Computed values

When Rb2SiGeH6 (Pm) is calculated with AFQMC, the crystal binding energy relative to isolated atoms is 2.629 eV per atom.
When CdTiWO6 (P312) is calculated with HSE06 hybrid DFT, the V/N is 12.1 A^3/atom.
When Ba2CrNbS5O (I4mm, no. 107) is calculated with DFT (PBEsol) (remark: not the ground state), the V/N is 20.0 A^3/atom.
We ran vdW-DF-C09 on In6N3PAs2 (P31m) (remark: doubtful: it includes the strain energy of another functional's geometry) and found that its E_form is 0.01 eV per atom.
We ran DFT (PBEsol) on ordered In0.4Ga0.2Al0.4N (R3m, no. 160) and found that its harmonic average of the effective mass of holes over crystal directions is 0.390 mₑ, its Voigt–Reuss–Hill shear modulus is 78.80 GPa, its E_VRH is 204.1 GPa, its stiffness matrix element C11 is 287.5 GPa and its stiffness matrix element C12 is 104.1 GPa.
We ran DFT (PBEsol) on Cd3Pt6CoNi2 (C2/m, no. 12) and found that its compression modulus is 203 GPa.
When ordered CuScS0.5Te1.5 (C2, no. 5) (+1.5% (100) biaxial strain, out-of-plane dimension fixed) is calculated with r²SCANh+SOC, the computed band-gap energy is 0.47 eV.
When Ag2CdTiS2Se2 (Fmm2, no. 42) is calculated with r2SCAN meta-GGA, the V/N is 24.9 A^3/atom.
When BeZnS2 (P-4m2) is calculated with r2SCAN meta-GGA (remark: doubtful: two programs disagree under PBEsol), the average κ_L at room temperature is 27.37 W m⁻¹ K⁻¹ and the Tr(κ_L)/3 at room temperature with zero isotopic mass variance is 29.92 W m⁻¹ K⁻¹.
We ran MS2 on Sc2VAlN (P4/mmm, no. 123) and found that its magnetization M is 0.26 Bohr magnetons per atom.
When CaAg2SiSe4 (I222, no. 23) is calculated with optB86b-vdW, the V/N is 24.0 A^3/atom.
When FrCsAt2 (P4/mmm, no. 123) is calculated with HSE06 hybrid DFT, the ΔE_mix vs. Pm-3m FrAt and Pm-3m CsAt is 0.744 meV/atom.
When Zn2SeTe (Pmmn) is calculated with r²SCAN+SOC, the density of states within about 0.2 eV of the Fermi energy is 0.237 states/eV per atom.
We ran PET-OMat-S+D3(BJ) (machine-learned potential) on ordered RhBiSe0.25S0.75 (R3, no. 146) and found that its transverse sound velocity v_t of the polycrystalline aggregate is 2.392 km s⁻¹ and its θ_D from elastic constants is 294.4 K.
When Ca2SrI6 (P-62m, no. 189) is calculated with HSE06 hybrid DFT, the mass density is 4.679 g/cm³, the average nearest-neighbor distance is 3.306 angstrom, the cell length a is 8.570 angstrom, the unit-cell parameter c is 5.185 angstrom and the d_avg (I site to first-shell neighbours) is 3.769 angstrom.
We ran B1WC on chalcopyrite beryllium silicon nitride and found that its computed band-gap energy is 4.76 eV.